Computed values

| formula | symmetry | case | functional | remark | result |
|---|---|---|---|---|---|
| cleavage of the Si–Si bond in the Si cluster model Si(SiH3)F2-SiH3 by aqueous OH⁻ | - | 1 extra explicit H2O, 1 M etchant, associative mechanism | PBE0-D3(BJ)/SMD//B3LYP-D4 | this method missed its lab check; with so few waters the barrier may be far off | ΔG‡(25 °C, largest rise from reactants or any earlier minimum) 39.4 kJ/mol; per-bond log10 TST rate (rate in s⁻¹) for 1 M etchant at T = 25 °C 5.9 |
| amorphous indium gallium oxide with an atomic In:Ga ratio of 1:5 | - | O atom (bonded to 3 Ga; 3.65 Å from the defect) at interstitial H (charge +1; as a hydroxyl; nearest metals Ga at 2.3 Å, Ga at 2.5 Å, Ga at 2.5 Å, Ga at 2.7 Å and Ga at 3.2 Å) | r²SCAN | not checked against measurements; a learned potential made the glass; without the cell's charged background, about 0.2 eV higher per unit of positive charge; with the core hole its sign may differ | initial-state contribution to the O 1s binding energy shift from the average over O atoms in the defect-free film 0.30 eV; initial-state O 1s core-level binding energy shift relative to the same atom in the defect-free structure 0.13 eV |
| α-cristobalite SiO2(101) with a single-silanol density of 4.9 nm⁻² | - | reaction La-O-H* + ZrCl4 → La-O-ZrCl3* + HCl (next cycle's ligand exchange; following O-H* + LaCp3 → O-La(C5H5)2* + CpH and then O-La(C5H5)2* + H2O → O-La(C5H5)(OH)* + CpH and then O-La(C5H5)(OH)* + H2O → O-La(OH)2* + CpH; the grafted La is bonded to two O and two OH of the surface), simulation cell of area 1.63 nm² | RPBE//r²SCAN+rVV10 | not checked against measurements; the starting surface has a lower form | adsorption energy prior to reaction (negative values indicate binding) -1.07 eV; reaction energy from separated reactants to separated products -0.43 eV; reaction energy from separated reactants to separated products at the most favorable site found -0.13 eV; ΔE (separated reactants → adsorbed products, before desorption) -0.23 eV; ΔE for desorption of the volatile product -0.20 eV |
| N_O near the a-HfO2/a-InGaZn4O7 interface | - | 2.9 Å into the amorphous InGaZn4O7 from interface 2, at a site bonded to 1 Ga + 3 Zn, Fermi level at the VBM of amorphous InGaZn4O7, against N2 molecules and O2 molecules | HISS | one site in one model; not checked against measurements | formation energy of the defect with charge q = 0 4.96 eV; formation energy of the defect with charge q = -1 7.25 eV |
| amorphous In-Ga-Zn-O (In:Ga:Zn = 5:1:3) | - | Zn atom (bonded to 4 O; 3.04 Å from the defect) at interstitial H (charge -1; as H on metal; nearest metals In at 2.0 Å, In at 2.0 Å, Zn at 2.6 Å, Zn at 3.0 Å and Ga at 3.2 Å) | LAK on r²SCAN geometries | such values missed their lab check; a learned potential made the glass; usually not the lowest form at this charge | C_Q(⁶⁷Zn) -16.4 MHz |
| ferroelectric orthorhombic hafnium dioxide | - | F_{O}–Sc_{Hf} pair, charge +1, spin 1/2, on the O site with 3 Hf at a mean 2.10 Å, about C1 symmetry, nucleus: Hf with 7 O at 2.09 to 2.21 Å, 2.14 Å from the atom with the most spin | PBEsol on HSE06 geometries | a lower, rearranged state exists; the electron may be partly the host's own; the isotropic part lacks core polarization | isotropic component of the ¹⁷⁷Hf hyperfine tensor -14.5 MHz; ¹⁷⁷Hf dipolar HFC A_dip (A∥ = A_iso + 2A_dip) -0.51 MHz |
| Rh(100) slab, initially bare, with Br surface coverage of 13.9 atoms per square nanometre | - | cell area 1.15 nm² | RPBE//r²SCAN+rVV10 | a rebuilt layer, which a real surface needn't reach; its electronic state is in doubt; r2SCAN+rVV10 missed its lab check on level shifts | work function 5.31 eV; work function shift with respect to the unmodified surface 0.39 eV |
| trinickel silicide (Ni3Si) | Pm-3m, cubic | Br bound to the Ni vacancy, 11 Ni and 1 Si neighbouring Br, after migration of one Si from its own sublattice to that of Ni, energy to create the vacancy included, Br supplied by HBr liberating H2, Ni removed to a pure Ni reservoir | r²SCAN+rVV10 on rescaled r²SCAN geometries | not checked against measurements | solution energy without ZPE correction 5.18 eV; solution energy including r2SCAN zero-point energy 5.18 eV |
| 4H-SiC | P63mc | B on C's site next to interstitial F, 4H polytype, charge +2, Cs symmetry, local vibrational mode: the 2nd highest of 2, an asymmetric Si-B-Si stretch | r²SCAN | - | harmonic vibrational frequency 1026 1/cm; ω_harm (defect B: ¹¹B → ¹⁰B) 1063 1/cm |
| clean (100) facet of TiN | - | ordered monolayer of the carboxylic acid C7H5F9O2 (R-COOH → RCOO* + ½ H2, R = 1H,1H,2H,2H-perfluorohexyl), Γ = 2.8 molecules nm⁻², 1/cell | rev-vdW-DF2 | this kind of calculation missed its lab check | molecular layer thickness, taken as the vertical distance from the uncoated surface's top atom to the layer's top atom, H not counted 9.2 Å |
| hafnium zirconate (HfZrO4) | Pc, monoclinic | Ta_{Hf}–H_{i} pair, polar orthorhombic phase, Hf and Zr in alternate (001) planes, charge -1, spin 1/2, about C1 symmetry, nucleus: Zr with 7 O at 2.03 to 2.27 Å, 3.42 Å from the atom with the most spin | HSE | not checked against measurements | CQ(⁹¹Zr) 26.6 MHz; ηQ 0.71 |
| Ga/P co-substituted Pca2₁ Hf0.5Zr0.5O2 (Ga on 3.12% of cation sites, P on 3.12% of cation sites) | - | cell and ions relaxed to zero stress, single Hf15Zr15GaPO64 SQS cell | r²SCAN+rVV10 | - | mean Z* of Ga 3.55 e; mean Z* of Hf 5.23 e; mean Z* of Zr 5.31 e; mean Z* of P 4.14 e; mean Z* of O -2.59 e |
| aluminium nitride (AlN) | - | Ca_{Al}–v_{N} pair, total magnetic moment 1 μB for q = -1 and 0 μB for q = -2 | HISS | a lower electronic state was found; such values missed their lab check | relaxation energy in charge state -1, from the equilibrium geometry of charge state -2 0.80 eV; dimensionless Huang–Rhys coupling constant S for the defect relaxing in charge state -1 from its charge -2 geometry 13; effective phonon frequency ħΩ for charge state -1 in the -1/-2 configuration coordinate diagram 52 meV; relaxation energy in charge state -2, from the equilibrium geometry of charge state -1 0.76 eV; dimensionless Huang–Rhys coupling constant S for the defect relaxing in charge state -2 from its charge -1 geometry 12; effective phonon frequency ħΩ for charge state -2 in the -1/-2 configuration coordinate diagram 53 meV |
| amorphous In-Ga-Zn-O (In:Ga:Zn = 1:1:2) | - | O atom (bonded to 1 In and 3 Zn; 3.10 Å from the defect) at an O vacancy (charge +2; the missing O was bonded to 2 In and 2 Zn; nearest metals Zn at 2.3 Å, In at 2.3 Å, In at 2.4 Å, Zn at 2.9 Å and Zn at 3.2 Å) | r²SCAN | such values missed their lab check; a learned potential made the glass; includes a lasting rearrangement of the glass | nuclear quadrupole coupling constant C_Q of ¹⁷O 2.77 MHz; asymmetry parameter η of the electric field gradient tensor 0.64 |
| formation of solid Ni3Al via 3 Ni(CO)4(g) + Al(CH3)3(g) → Ni3Al(s) + 12 CO(g) + 3 CH3(g) | - | - | ωB97M(2) with measured sublimation enthalpies and rev-vdW-DF2's formation energy of the solid | the same calculation in ωB97M-V missed its lab check | heat of reaction at 298 K (ΔH) 15.58 eV |
| ZrO2/SiO2 on Si(001) | - | Si atom (bonded to 1 H at 1.72 Å and 4 Si at 2.33 to 2.53 Å; bonded to the added H; 7.4 Å into the Si from the Si/SiO2 interface at the channel's upper face) at interstitial H (charge -1; 7.4 Å into the Si from the Si/SiO2 interface at the channel's lower face) in a stack | PBEsol ΔSCF on HSE06 geometries | atoms' shifts narrowly missed their lab check; one small model of the interface; the frozen core made Si's shifts 12% too large in test molecules | ΔBE(Si 2p) vs. the interior mean of defect-free Si -0.37 eV; Si 2p initial-state shift with respect to the average binding energy in the interior of the silicon without the defect -0.39 eV; Si 2p final-state shift, referenced to the mean peak position in the interior of the pristine Si 0.02 eV |
| AlH(CH3)2 on the Al/Sc-terminated (111) surface of Al3Sc at an initial Cl coverage of 8.6 atoms nm⁻² | - | A = 1.16 nm² | rev-vdW-DF2 | this method missed its lab check on clean surfaces; an adsorbed state may be short-lived; it binds differently on the clean surface | ΔE_ads relative to the clean surface (positive = weaker adsorption) 0.34 eV |
| interstitial C at the Σ27 35.4° asymmetric GB (1 -4 1)/(-11 -4 5) in fcc Ir | - | MLIP stability rank 76/148 (rank 1 most stable), solute coverage 1.06 atoms/nm² | RPBE | not checked against measurements; the solute changed the boundary's structure | solute segregation energy with respect to the most stable solute site in bulk Ir (negative for attraction) -0.56 eV |
| Ca/Mo co-substituted Pca2₁ HfO2 (Ca on 3.12% of cation sites, Mo on 3.12% of cation sites) | - | cell and ions relaxed to zero stress, single Hf30CaMoO64 SQS cell | DFT-LDA | - | mean static k value at fixed strain 22.2; static dielectric constant along the long a axis at fixed strain 20.1; clamped static relative permittivity along b 24.3; static dielectric constant along the polar c axis at fixed strain 22.1 |
| amorphous indium gallium oxide with an atomic In:Ga ratio of 3:1 | - | In atom (bonded to 5 O; to 6 O without the defect; 3.59 Å from the defect) at an O vacancy with one H 2.3 Å away (charge -1; as H on metal; the missing O was bonded to 4 In; the metals nearest to the vacant site are Ga at 1.6 Å, In at 2.2 Å, In at 2.3 Å, In at 2.6 Å and In at 3.7 Å) | r²SCAN | not checked against measurements; a learned potential made the glass; it may ionize in a larger cell; metals trap two of the electrons, and in HSE06 such forms are almost never as stable as charge +1; without the cell's charged background, about 0.2 eV higher per unit of positive charge; with the core hole its sign may differ | initial-state contribution to the In 1s binding energy shift from the average over In atoms in the defect-free film 0.12 eV; initial-state In 1s core-level binding energy shift relative to the same atom in the defect-free structure 0.17 eV |
| gas-phase dissociation VCl3(OSiMe3)⁻ → VCl2(OSiMe3)⁻ + Cl | - | - | ωB97M-V//ωB97X-D3(BJ) | not checked against measurements; far from the other functionals | energy change on dissociation at 0 K 4.30 eV |
| the gas-phase ligand exchange Ta(CH3)3Cl2 + SiH3N(CH3)2 → Ta(N(CH3)2)(CH3)2Cl2 + SiH3CH3 | - | - | r²SCAN-D4//ωB97X-D3(BJ) | not checked against measurements | 298 K activation enthalpy for the singlet channel measured from the separated-reactant asymptote 85.6 kJ/mol |
| Si etch reaction in which HF(aq) and H3O⁺(aq) cleave the Si-Si bond of the model cluster SiH2F-SiH3 | - | reactants plus 3 explicit H2O, preformed etchant complex conc. 1 M, associative mechanism | ωB97M-V/SMD//B3LYP-D4 | this method missed its lab check | ΔG‡(25 °C, largest rise from reactants or any earlier minimum) 115.5 kJ/mol; lg(k/s⁻¹) per bond from Eyring theory at 25 °C and c(preassociated etchant) = 1 mol/L -7.4 |
| beta-gallia | C2/m, monoclinic | Si_{Ga}–Zn_{Ga} pair, charge +1, at a 4-fold site of Ga, C1 symmetry, local vibrational mode: the 2nd highest of 4, mainly a stretch of O-Si | RPBE at r²SCAN's lattice | its lab check passed, but had no case like this | harmonic vibrational frequency 860 1/cm |